DFT results

Calculations on a knocked-on silicon atom in SiC (P63mc, #186) (4H polytype, on one of the polytype's inequivalent sites, bonded to 4 C, 192-atom cell at 0 K, kicked about 3° off the line of one of its bonds, away from that neighbour, 69° from pointing at a bonded neighbour, 69° from the c axis, on a line that passes 1.6 Å from the C atom 3.2 Å ahead, one trajectory after a recoil of 24.8 eV) with r²SCAN molecular dynamics yield an E_pot(t = 3.45 fs) − E_pot(perfect crystal) of 1.79 eV, an E_pot(t = 5.18 fs) − E_pot(perfect crystal) of 3.28 eV, an E_pot(t = 7.87 fs) − E_pot(perfect crystal) of 5.52 eV, an E_pot(t = 11.68 fs) − E_pot(perfect crystal) of 9.05 eV, an E_pot(t = 17.05 fs) − E_pot(perfect crystal) of 13.22 eV and an E_pot(t = 25.52 fs) − E_pot(perfect crystal) of 15.31 eV.
Calculations on a knocked-on nitrogen atom in Si3N4 (β-Si3N4 structure, on a threefold axis, bonded to 3 Si, 182-atom cell at 0 K, kicked about 3° off [11-20], 22° from pointing at a bonded neighbour, on a line that passes 0.2 Å from the N atom 4.8 Å ahead, one trajectory after a recoil of 32.6 eV) with r²SCAN molecular dynamics yield an E_pot(t = 293.91 fs) − E_pot(perfect crystal) of 15.69 eV.
Calculations on a knocked-on oxygen atom in Al2O3 (aluminum oxide) (corundum structure, bonded to 4 Al, 190-atom cell at 0 K, kicked about 3° off [11-20], 24° from pointing at a bonded neighbour, on a line that passes 0.2 Å from the O atom 4.8 Å ahead, one trajectory after a recoil of 42.8 eV) with r²SCAN molecular dynamics yield an E_pot(t = 2.51 fs) − E_pot(perfect crystal) of 5.27 eV, an E_pot(t = 4.18 fs) − E_pot(perfect crystal) of 16.37 eV, an E_pot(t = 5.55 fs) − E_pot(perfect crystal) of 18.94 eV, an E_pot(t = 8.64 fs) − E_pot(perfect crystal) of 11.71 eV, an E_pot(t = 12.67 fs) − E_pot(perfect crystal) of 19.64 eV and an E_pot(t = 18.28 fs) − E_pot(perfect crystal) of 22.30 eV.
With r²SCAN molecular dynamics, we obtain for a knocked-on silicon atom in ordered Si0.5Ge0.5 (F-43m, #216) (bonded to 4 Ge, 144-atom cell at 0 K, kicked about 3° off [-1-1-1], 68° from pointing at a bonded neighbour, on a line that passes 2.1 Å from the Ge atom 4.1 Å ahead, one trajectory after a recoil of 9.95 eV) an E_pot(t = 4.04 fs) − E_pot(perfect crystal) of 0.53 eV, an E_pot(t = 5.44 fs) − E_pot(perfect crystal) of 0.86 eV, an E_pot(t = 8.31 fs) − E_pot(perfect crystal) of 1.55 eV, an E_pot(t = 11.31 fs) − E_pot(perfect crystal) of 2.19 eV, an E_pot(t = 17.65 fs) − E_pot(perfect crystal) of 3.15 eV and an E_pot(t = 24.44 fs) − E_pot(perfect crystal) of 4.04 eV.